{"compound": "FeI2", "system": "2D slab, in-plane εxx = εyy = -1.2%", "method": "SevenNet-l3i5 (machine-learned potential)", "strain energy per atom [meV per atom]": 1.656, "mean normal membrane stress (tension positive) [N/m]": -0.470}
{"compound": "wurtzite AlSb", "space_group": "P63mc, No. 186", "system": "input geometry: Cmc2_1, No. 36", "method": "r2SCAN", "energy difference ΔE vs. the rock salt (B1) structure [meV per atom]": -290.7}